DFT results

Formula, Symmetry, Method, Independent-particle birefringence Δn in the long-wavelength limit, Independent-particle refractive index in the long-wavelength limit, lab value
HP-Bi2O3, P31c, "r2SCAN with independent particles and HSE06's gap, at long wavelengths", 0.033, 2.42, Bi2O3 (cubic): refractive index = 2.42 (at 589 nm)